Ca12Rh5 [I4/m] by r2SCAN -> width of hyperbolic range 0.00 eV, mean interband ε2 from 800 to 2500 nm 31